First-principles data

Calculations on LiMgPdAl [P4/nmm, #129] with r2SCAN meta-GGA yield a formation energy per atom of -0.57 eV per atom.

Calculations on PdAuAl4 [I41/amd] with r2SCAN meta-GGA yield a formation energy per atom of -0.56 eV per atom.

With optB86b-vdW, we obtain for CdI2 [Pmma, #51] a formation energy per atom of -0.54 eV per atom. As measured, CdI2 (hexagonal) has a formation enthalpy of -203.3 kJ/mol, or -0.7024 eV/atom (298 K).

Calculations on Li2Ta3S6 [C2/m, #12] (without spin polarization) with optB86b-vdW yield a formation energy per atom of -1.20 eV per atom.